- K2PuBr4Cl2 [C2/m]: r2SCAN+rVV10 hole mass (at 5° from c) 1.7 m_e, hole mass (along b) 12 m_e, hole mass (at 5° from the normal to the bc plane) 16 m_e
- CoNiGa2 [Cmcm]: r2SCAN meta-GGA electrons per atom (filled shells, Co 3d) 8.0, band centre from the Fermi level (filled shells, Co 3d) -2.16 eV, electrons per atom (filled shells, Ni 3d) 8.9, band centre from the Fermi level (filled shells, Ni 3d) -2.44 eV, electrons per atom (filled shells, Ga 4s) 1.1, band centre from the Fermi level (filled shells, Ga 4s) -7.95 eV
- HfTe2 [R-3m]: r2SCAN+rVV10 bulk modulus 26 GPa
- Ca2Fe(PO4)2·4H2O [P-1]: HSE06 hybrid DFT computed band gap 4.5 eV
- NiPt3Al [Cmcm]: r2SCAN meta-GGA quadrupole coupling size (Al) 2.63 MHz, highest NQR line (Al) 0.763 MHz
- LaIn4 [Imma]: r2SCAN meta-GGA electrons per atom (filled shells, La 5d) 2.4, band centre from the Fermi level (filled shells, La 5d) -2.19 eV, electrons per atom (filled shells, La 4f) 0.1, band centre from the Fermi level (filled shells, La 4f) -1.18 eV, electrons per atom (filled shells, In 5s) 1.1, band centre from the Fermi level (filled shells, In 5s) -5.26 eV
- ZrCo6Si4 [P-6m2]: r2SCAN meta-GGA largest spin moment within a sphere 0.78 μB
- C4H4N2O3 [P21/c]: r2SCAN+rVV10 energy above hull 104 meV/atom, cohesive energy 5.08 eV/atom, density 1.68 g/cm³